Q: What does HSE03 give for a neutral Te-site vacancy (V_Te) (6-fold site) in a sheet of Sc2SeTe2 (35-atom supercell) (remark: doubtful)?
A: The electron affinity is 4.44 eV.

Task: estimate the GGA-PBEsol result for the (100) face of B3Al2As5 (C2, No. 5) (8.2-Å-thick slab).
Answer: electron affinity 3.73 eV